compound, case, functional, remark, core-level C 1s binding-energy shift (relative to C bonded to 3 H and C in gaseous iPrOH) [eV]
α-cristobalite SiO2(101) surface with 4.9 single silanol groups per nm², "C atom (in C10H18HfNO; bonded to 3 H and C; one of 2 alike) of the adsorbed product of the step O-Hf(C5H5)(NMe2)2* + iPrOH → O-Hf(C5H5)(NMe2)(OiPr)* + HNMe2 (earlier: HfCp(NMe2)3 binds at O-H and loses NMe2 as HNMe2), at a coverage of 0.61/nm²", PBEsol ΔSCF on r2SCAN+rVV10 geometries, not checked against measurements; the product may have lower forms, -0.57